Simulation summary

At the r2SCAN+rVV10 level, an N atom (in Cl4H2NSi2; bonded to 2 H and Si; accepting an H bond from O, donating an H bond to O) of the adsorbed product of the step O-Si(SiCl3)Cl2* + NH3 → O-Si(SiCl3)Cl(NH2)* + HCl (earlier: Si2Cl6 binds at O-H and loses Cl as HCl; SiCl3 = trichlorosilyl) on (101) surface of α-cristobalite SiO2 with a single-silanol density of 4.9 nm⁻² (0.61 nm⁻² coverage) (remark: the product may have lower forms) shows a shortest bond length N-H of 1.01 Å, a longest bond length N-H of 1.02 Å, a bond length N-Si of 1.72 Å, a hydrogen-bond length from H to its acceptor (accepted from O) of 1.86 Å, a hydrogen-bond length from H to its acceptor (donated to O) of 2.20 Å and a height above the adsorbate-free surface's top heavy atom of 1.4 Å.
At the r2SCAN+rVV10 level, a surface N atom (bonded to 2 H and Si, and to Hf of the adsorbate; donating an H bond to N; level with the adsorbate-free surface's top heavy atom) beside the adsorbed product of the step N-H* + Hf(NMe2)4 → N-Hf(NMe2)3* + HNMe2 on (10-10) face of beta-Si3N4 bearing 4.5 NH2 and 4.5 NH species per square nanometre (0.76 nm⁻² coverage) (remark: the product may have lower forms) shows a shortest bond length N-H of 1.02 Å, a longest bond length N-H of 1.03 Å, a bond length N-Si of 1.78 Å, a bond length N-Hf (to the adsorbate) of 2.37 Å and a hydrogen-bond length from H to its acceptor (donated to N) of 1.89 Å.
At the r2SCAN+rVV10 level, a surface N atom (bonded to 3 H and Ga; donating 3 H bonds to N; level with the surface's top heavy atom; one of 3 alike) of GaN(0001), with NH2 on three in four of the top Ga atoms and NH3 on the rest (remark: the slab has an unscreened polarization field) shows a shortest bond length N-H of 1.02 Å, a longest bond length N-H of 1.04 Å, a bond length N-Ga of 1.99 Å and a shortest hydrogen-bond length from H to its acceptor (donated to N) of 1.98 Å.
At the r2SCAN+rVV10 level, a surface N atom (bonded to 2 H and Al, and to Mo of the adsorbate; accepting an H bond from N, donating 2 H bonds to N; 0.2 Å above the adsorbate-free surface's top heavy atom) beside intact adsorbed MoO2Cl2 on AlN(0001) surface with 3/4 of the topmost Al atoms terminated by NH2 and the remaining 1/4 by NH3 (1.00 nm⁻² coverage) (remark: the slab has an unscreened polarization field) shows a shortest bond length N-H of 1.02 Å, a longest bond length N-H of 1.04 Å, a bond length N-Al of 2.00 Å, a bond length N-Mo (to the adsorbate) of 2.39 Å, a hydrogen-bond length from H to its acceptor (accepted from N) of 2.31 Å and a shortest hydrogen-bond length from H to its acceptor (donated to N) of 1.87 Å.